EAM (force field) predicts that tetragonal Pt$_{2}$AuAl (P4/mmm) has a volume per atom of 16 A^3/atom.
HISS gives tetragonal rutile SnO$_{2}$ (-0.8% strain applied along the [110] axis) a calculated minimum direct energy gap of 4.444 eV, a strain energy E$_{s}$ of 0.968 meV per atom and a uniaxial stress σ (positive in tension) of -3.311 GPa. Experimentally, unstrained SnO2 (rutile, P42/mnm) has a band gap of 3.7 eV.
LDA gives cubic CaGa$_{2}$O$_{4}$ (Fd$\bar{3}$m) a lowest zone-centre optic mode frequency (negative when imaginary) of 140.4 cm^-1, an average electronic part of the relative permittivity of 3.905, a n$_{avg}$ (long-wavelength limit, mean over directions) of 1.976 and a birefringence (n$_{e}$ − n$_{o}$) of 0.000. When CaGa2O4 (phase not stated) is measured, the refractive index is 1.751 (at 589 nm, least principal value).
LDA gives triclinic Nb$_{2}$MoO$_{8}$ (P1) (biaxial ε$_{∥}$ = +2.4%, (001) plane) a volume per atom of 14 A^3/atom.
r²SCAN predicts that tetragonal AgNi$_{7}$ (P4/mmm) (cell parameters taken from AgCu$_{7}$) has a magnetic moment per atom of 0.6 μB/atom.
r²SCAN gives tetragonal CoCu$_{5}$ (P4/mmm) a density of states within about 0.2 eV of the Fermi energy of 0.405 states/eV per atom, a spin polarization P close to the Fermi level of -29.77 % and a max. atomic spin moment m$_{s}$ of 1.915 μ_B.
r²SCAN predicts that tetragonal Rh$_{5}$Pt (P4/mmm) (cell parameters taken from Pd$_{5}$Pt) (remark: without LO-TO splitting) has a highest-frequency Γ mode without LO–TO splitting of 193 cm^-1.
r2SCAN+SOC predicts that L12 CrPd$_{3}$ (Pm$\bar{3}$m) (remark: not the ground state) has a magnetic moment per atom of 0.8 μB/atom.
r²SCAN gives Li2CdSiSeS2Te (P1) a density of 3.744 g/cm3, a mean nearest-neighbour distance of 2.329 angstrom, a unit-cell parameter a of 5.706 angstrom, a b-axis lattice constant of 5.751 angstrom, a c of 6.943 angstrom and an average distance from Se to its 4 nearest neighbors of 2.525 angstrom.
GGA-PBEsol predicts that tetragonal PbAl$_{2}$S$_{4}$ (I422) has an electron effective mass m* of 0.27 m_e.
optB86b-vdW gives SrPdCu4 (P-6m2) a density of states within about 0.2 eV of the Fermi energy of 0.297 states/eV per atom.
M06-SX gives rhombohedral Hf$_{2}$NiAl$_{3}$ (R$\bar{3}$m) a calculated E$_{g}$ of 0.0 eV.